PBEsol on HSE06 geometries predicts that a pair made of a H interstitial and interstitial O (H_i–O_i) in bixbyite indium sesquioxide [Ia-3] (charge 0, spin 1/2, about C1 symmetry, nucleus: In with 7 O at 2.16 to 2.39 Å and 1 H at 2.43 Å, 2.18 Å from the atom with the most spin) (remark: this charge is never the stable one; the isotropic part lacks core polarization) has an isotropic hyperfine coupling constant a_iso for ¹¹⁵In of -123 MHz and an axial hyperfine parameter b for indium-115 (with A∥ = a + 2b) of 3.32 MHz.

HSE06 gives a pair made of a Mg dopant on a Zn site and a vacancy on the Zn sublattice (Mg_Zn–V_Zn) in indium gallium zinc oxide [P2/m] (Ga and Zn ordered in rows, charge -1, spin 1/2, about C1 symmetry, nucleus: In with 6 O at 2.09 to 2.24 Å, 4.73 Å from the atom with the most spin) (remark: this charge is never the stable one; the isotropic part lacks core polarization) an isotropic hyperfine coupling constant a_iso for ¹¹⁵In of -15.4 MHz and an axial hyperfine parameter b for indium-115 (with A∥ = a + 2b) of 0.61 MHz.